1. As2S2Se, 2D sheet: r²SCAN theoretical largest energy gap near the Fermi level 2.349 eV, theoretical energy of the lowest unoccupied state relative to the highest occupied state 2.349 eV
2. LaTeO4F (C2/m), neutral O vacancy (site 3 of 3), 28-atom cell: mTASK theoretical largest energy gap near the Fermi level 4.106 eV, theoretical energy of the lowest unoccupied state relative to the highest occupied state 4.106 eV